Formula, Space group, Method, Remark, Piezoelectric coefficient d14 [pC/N], Piezoelectric coefficient d25 [pC/N], Piezoelectric coefficient d36 [pC/N]
Y3MnO7, C2221, r2SCAN+U and HSE06, signs depend on the cell's orientation, -0.8, -0.7, -2.1